Simulation summary

InS<sub>3</sub> [#1] was studied in rVV10, where its E<sub>f</sub> equals -0.38 eV/atom.